Computed values

W3MoSi8 in P4/mmm by r²SCAN -> D(E) averaged from about 0.4 eV below to about 0.4 eV above EF 0.088 states/eV per atom
PF3 in Ama2, at 0.5 GPa by rVV10 (remark: without LO-TO splitting) -> highest optical phonon frequency at Γ 775 1/cm
LiMgLaPd2 in No. 119, uniaxially strained by +1.6% along [100] by HSE06 -> average volume per atom 20.7 Å3/atom
Mg5S2Se2Te in No. 160 by vdW-DF-C09 -> hole conductivity effective mass (directional harmonic mean) 0.484 m0